| compound | space group | method | small-sphere absorption in water over the 400–700 nm range [μm²/μm³] | small-sphere absorption in water over the 700–1350 nm range [μm²/μm³] |
|---|---|---|---|---|
| V2Rh3Pt3 | P-6m2 | r2SCAN meta-GGA | 6.3 | 2.4 |
| Mg8PtSi2 | C2/m | r2SCAN meta-GGA | 9.8 | 3.9 |
| La3Au4Zn2 | C2/m | r2SCAN meta-GGA | 31 | 4.1 |
| Ta2FeCo3 | R-3m | r2SCAN meta-GGA | 11 | 3.9 |
| Nb2Rh9Pd | P4/mmm | r2SCAN meta-GGA | 7.6 | 2.8 |
| Y2AgAl | Fm-3m | r2SCAN meta-GGA | 19 | 6.1 |
| La8SnBi3Te4 | R-3m | r2SCAN+rVV10 | 12 | 6.7 |
| Sr2Ga7Sn | P-4m2 | r2SCAN meta-GGA | 10 | 4.0 |
| Ba2Pd6BiAs | R-3m | r2SCAN meta-GGA | 22 | 7.1 |
| Ca3GaAl3 | C2/m | r2SCAN meta-GGA | 17 | 5.9 |
| SrAg5Ga2 | Immm | r2SCAN meta-GGA | 31 | 3.6 |
| InGa | Pmmn | r2SCAN meta-GGA | 3.3 | 0.87 |
| LiScAgIn | F-43m | r2SCAN meta-GGA | 12 | 3.6 |
| TiNi6Zn5 | P2/m | r2SCAN meta-GGA | 15 | 4.5 |
| PdNF | P-1 | r2SCAN+rVV10 | 8.0 | 6.0 |
| ZrTeSe2 | P21/m | r2SCAN+rVV10 | 8.1 | 1.6 |
| Li2CdPb | Fm-3m | r2SCAN meta-GGA | 9.1 | 4.2 |
| SrSc4Ag5 | P4/mmm | r2SCAN meta-GGA | 29 | 9.8 |
| CaNiCu | Cm | r2SCAN meta-GGA | 20 | 6.2 |
| Mg2Pd3Zn3 | Pmmm | r2SCAN meta-GGA | 29 | 2.0 |
| Bi2HgNpO8 | Cmmm | r2SCAN meta-GGA | 8.8 | 6.5 |
| Ti2CSb | R-3m | r2SCAN meta-GGA | 17 | 5.7 |
| La8RhAl2 | Immm | r2SCAN meta-GGA | 15 | 3.9 |
| gersdorffite (nickel arsenic sulfide) | P213 | r2SCAN meta-GGA | 10 | 6.0 |